Simulation summary

A (11-20) slab of CoFe (space group P-6m2) (7.5 Å thin film) was studied in DFT (PBEsol) (remark: not the ground state), where its work function equals 4.17 eV. Within PBE0@PBE, MgCd2ZnTeSe3 (space group P1) is found to have a calculated band gap of 2.65 eV. Within PET-OMat-S (machine-learned potential), hexagonal WSi2 (space group P6222) is found to have a formation energy of -0.26 eV atom⁻¹. Measurements on WSi2 (C11 tetragonal, I4/mmm) find a formation enthalpy of -22 kcal/mol. Within SevenNet-0 (machine-learned potential), ordered Ta0.5Nb0.5Se4 (space group P422) is found to have a C44 of 9.41 GPa and a highest phonon frequency at q = 0 for the cell used in the calculation of 172.6 cm-1. Within DFT (PBEsol), the point defect V_Si^× in Si4GeC3 (space group P-43m) (supercell of 32 atoms) is found to have a mean radial shift ⟨Δr⟩ of the defect's first neighbours (negative if inward) of -0.424 Å and a maximum host-atom displacement of 1.741 Å. A (11-20) slab of Nb2CN (space group R-3m) (6.3 Å thin film) was studied in PET-OMAD-S (machine-learned potential), where its surface energy equals 2.86 J m⁻². A sheet of ordered W0.5Mo0.5S0.5Se1.5 (space group Pmn2_1) (3 ML) was studied in DFT-LDA, where its hole effective mass mh* harmonically averaged over directions equals 1.016 m_e. The (100) surface of Al2SeS (space group Pmn21) (7.5 Å film) was studied in DFT (PBE), where its EA equals 4.41 eV.